Calculated properties

tetragonal ZrO2 (No. 137), Cr_i defect by hybrid DFT (HSE06) (remark: a lower state may be missing; this method missed its lab check on levels) -> photoluminescence linewidth at 300 K for recombination of a valence-band hole with the defect in charge state +2 0.66 eV
rutile (TiO2), H_i defect by hybrid DFT (HSE06) (remark: not checked against measurements) -> photoluminescence linewidth at 300 K for recombination of a valence-band hole with the defect in charge state 0 0.63 eV
ZnSe, Ta_Zn defect by hybrid DFT (HSE06) -> full width at half maximum of the emission band at 300 K for electron capture at charge +2 0.30 eV
rhombohedral ZnInGaO4 (No. 160), Pt_Ga defect by DD-RSH-CAM -> full width at half maximum of the emission band at 300 K for electron capture at charge +1 0.72 eV
cubic Y2O3 (No. 206), Ti_i defect by hybrid DFT (HSE06) (remark: a lower state may be missing; this method missed its lab check on levels) -> photoluminescence linewidth at 300 K for recombination of a valence-band hole with the defect in charge state +2 0.69 eV
monoclinic ordered Sc0.125Al0.875N (No. 8), Ni_Al defect, ordered compound, not a random alloy, Wyckoff site 2a, 4 × N at d_avg = 1.91 Å by hybrid DFT (HSE06) (remark: this method missed its lab check on levels) -> full width at half maximum of the emission band at 300 K for electron capture at charge 0 0.60 eV
YAl3N4 (Cm), Ta on Al's site, an ordered alloy, on the 2a site with 4 N neighbours at a mean 1.95 Å by DD-RSH-CAM -> photoluminescence linewidth at 300 K for recombination of a valence-band hole with the defect in charge state +1 0.64 eV
4H-SiC, Mg_Si defect, substitutional site 2a, coordination number 4 with C ligands, mean bond length at the site 1.88 Å by DD-RSH-CAM (remark: a lower state may be missing) -> full width at half maximum of the emission band at 300 K for electron capture at charge -1 0.41 eV
tetragonal HfO2, Ni_i defect by DD-RSH-CAM (remark: a lower state may be missing; this method missed its lab check on levels) -> photoluminescence linewidth at 300 K for recombination of a valence-band hole with the defect in charge state +1 0.78 eV
AlSb, Si_Al defect by hybrid DFT (HSE06) (remark: a charge may not be stable; this method missed its lab check on levels) -> photoluminescence linewidth at 300 K for recombination of a valence-band hole with the defect in charge state 0 0.22 eV
cubic BN (No. 216), As_B defect by DD-RSH-CAM -> photoluminescence linewidth at 300 K for recombination of a valence-band hole with the defect in charge state +1 0.91 eV
rhombohedral LiNbO3 (No. 161), Ni_i defect by DD-RSH-CAM (remark: a lower state may be missing; a charge may not be stable; this method missed its lab check on levels) -> full width at half maximum of the emission band at 300 K for electron capture at charge +3 0.71 eV
beta-Si3N4, Fe_Si defect by DD-RSH-CAM (remark: this method missed its lab check on levels) -> photoluminescence linewidth at 300 K for recombination of a valence-band hole with the defect in charge state -2 0.67 eV
cubic diamond (C), Rh_C defect by DD-RSH-CAM -> photoluminescence linewidth at 300 K for recombination of a valence-band hole with the defect in charge state 0 0.43 eV
quartz-type GeO2, Li_i defect by DD-RSH-CAM (remark: a lower state may be missing; this method missed its lab check on levels) -> photoluminescence linewidth at 300 K for recombination of a valence-band hole with the defect in charge state 0 0.99 eV
triclinic ordered Hf0.5Zr0.5O2 (No. 2), Ti_Zr defect, ordered phase of the alloy by DD-RSH-CAM (remark: this method missed its lab check on levels) -> photoluminescence linewidth at 300 K for recombination of a valence-band hole with the defect in charge state -1 0.72 eV
cubic Dy2O3, Li_i defect by hybrid DFT (HSE06) (remark: a lower state may be missing; the carriers may be the host's own; this method missed its lab check on levels) -> photoluminescence linewidth at 300 K for recombination of a valence-band hole with the defect in charge state 0 0.65 eV
alpha-quartz SiO2 (P3221), Cu on Si's site by DD-RSH-CAM (remark: this method missed its lab check on levels) -> photoluminescence linewidth at 300 K for recombination of a valence-band hole with the defect in charge state -2 0.87 eV
B-Nb2O5 (No. 15), Gd_Nb defect by DD-RSH-CAM -> full width at half maximum of the emission band at 300 K for electron capture at charge -1 0.83 eV
rutile SnO2, Ni_i defect by hybrid DFT (HSE06) (remark: a lower state may be missing; this method missed its lab check on levels) -> full width at half maximum of the emission band at 300 K for electron capture at charge +3 0.71 eV
wurtzite CdSe (P63mc), Ta on Cd's site by DD-RSH-CAM -> photoluminescence linewidth at 300 K for recombination of a valence-band hole with the defect in charge state +1 0.34 eV
GaN, Sr_Ga defect by DD-RSH-CAM (remark: this method missed its lab check on levels) -> full width at half maximum of the emission band at 300 K for electron capture at charge 0 0.52 eV
monoclinic ordered In0.125Al0.875N (No. 8), Ta_In defect, ordered phase of the alloy by DD-RSH-CAM -> photoluminescence linewidth at 300 K for recombination of a valence-band hole with the defect in charge state +1 0.64 eV
tetragonal BaTiO3 (P4mm), Co on Ti's site by DD-RSH-CAM (remark: the perfect host is probably unstable at 0 K; this method missed its lab check on levels) -> full width at half maximum of the emission band at 300 K for electron capture at charge -1 0.82 eV
wurtzite AlN (P63mc), Pd on Al's site by DD-RSH-CAM -> full width at half maximum of the emission band at 300 K for electron capture at charge 0 0.57 eV
2H-WSe2 (P63/mmc), Li on W's site by DD-RSH-CAM (remark: a lower state may be missing) -> photoluminescence linewidth at 300 K for recombination of a valence-band hole with the defect in charge state -2 0.17 eV
zinc-blende AlAs (F-43m), K on Al's site by hybrid DFT (HSE06) (remark: may be too deep; not converged with the cell's size) -> full width at half maximum of the emission band at 300 K for electron capture at charge 0 0.41 eV
CuAu-I Ga0.5Al0.5As, Sb_Al defect, ordered phase of the alloy by hybrid DFT (HSE06) -> photoluminescence linewidth at 300 K for recombination of a valence-band hole with the defect in charge state +1 0.27 eV
ferroelectric LiTaO3 (R3c), interstitial Ni by DD-RSH-CAM (remark: a lower state may be missing; this method missed its lab check on levels) -> full width at half maximum of the emission band at 300 K for electron capture at charge +3 0.73 eV
cubic SrTiO3 (Pm-3m), Cu on Sr's site by DD-RSH-CAM (remark: this method missed its lab check on levels) -> full width at half maximum of the emission band at 300 K for electron capture at charge +1 0.85 eV